compound & symmetry & system & theory & remark & result \\
\hline
zinc-blende aluminium arsenide & F-43m, cubic & B atom occupying an Al lattice site (BAl), uncharged & PBEsol (partly with r²SCAN force constants) + T-matrix & not checked against measurements & lowest resonant phonon-scattering frequency, sharp or broad, from the scattering phase shifts 4.2 THz \\
Ru(0001) surface with a (2×2) overlayer of O in hcp hollows at 0.25 ML coverage & - & band of the umbrella of CH3 bonded to Ru (one mode per cell) at the reacting site after the step InMe3 → InMe2* + Me*, in-plane cell area of 1.0 nm² & GGA-PBEsol & such values missed their lab check in r2SCAN+rVV10; another conformer than in r2SCAN+rVV10; the product may have lower forms & harmonic wavenumber 1019 cm⁻¹ \\